DFT results

When a Bi-for-Si substitution in sinoite (Si2N2O) (charge 0, spin 1/2, about C1 symmetry, nucleus: Si with 1 O at 1.61 Å and 3 N at 1.68 to 1.75 Å, 4.83 Å from the atom with the most spin) is calculated with HSE (remark: the isotropic part lacks core polarization), the ²⁹Si isotropic hyperfine coupling constant is 7.04 MHz and the b(²⁹Si) (A∥ = a + 2b) is -1.31 MHz.
When a vanadium-for-Si substitution complexed with Si on the C site in 4H-SiC (4H polytype, charge -1, spin 1, on the quasi-cubic site of C and the quasi-cubic site of Si, about C3v symmetry, nucleus: Si with 4 C at 1.83 to 1.94 Å and 1 V at 2.64 Å, 2.64 Å from the atom with the most spin, mean of 3 alike) is calculated with r2SCAN on HSE06 geometries (remark: the isotropic part lacks core polarization), the ²⁹Si isotropic hyperfine coupling constant is -8.87 MHz and the b(²⁹Si) (A∥ = a + 2b) is -0.52 MHz.
We ran r2SCAN on HSE06 geometries on Cu in an interstitial position complexed with substitutional Ge in Si-I (charge 0, spin 1/2, about C2v symmetry, nucleus: Si with 4 Si at 2.36 Å, 4.71 Å from the atom with the most spin, mean of 2 alike) (remark: probably depends on the cell's size; the isotropic part lacks core polarization) and found that its ²⁹Si isotropic hyperfine coupling constant is -25.9 MHz and its b(²⁹Si) (A∥ = a + 2b) is -0.43 MHz.
We ran DD-PBE0 on HSE06 geometries on vanadium in an interstitial position in zinc-blende SiGe (an ordered alloy, charge +2, spin 3/2, about Td symmetry, nucleus: Si with 4 Ge at 2.39 to 2.40 Å, 4.62 Å from the atom with the most spin, mean of 12 alike) (remark: the isotropic part lacks core polarization) and found that its ²⁹Si isotropic hyperfine coupling constant is -0.31 MHz and its b(²⁹Si) (A∥ = a + 2b) is 0.15 MHz.
When a missing Hf atom complexed with Si on the Hf site in tetragonal HfSiO4 (I4_1/amd) (charge -1, spin 1/2, about C1 symmetry, nucleus: Si with 4 O at 1.62 to 1.63 Å, 3.49 Å from the atom with the most spin) is calculated with PBEsol on HSE06 geometries (remark: the isotropic part lacks core polarization), the ²⁹Si isotropic hyperfine coupling constant is 1.01 MHz and the b(²⁹Si) (A∥ = a + 2b) is -0.25 MHz.
We ran DD-PBE0 on HSE06 geometries on a Ga-for-Si substitution complexed with an Al-for-Si substitution in quartz (SiO2) (P3_221) (charge -1, spin 1/2, about C1 symmetry, nucleus: Si with 4 O at 1.58 to 1.62 Å, 3.4 Å from the atom with the most spin) (remark: the isotropic part lacks core polarization) and found that its ²⁹Si isotropic hyperfine coupling constant is 0.74 MHz and its b(²⁹Si) (A∥ = a + 2b) is -0.38 MHz.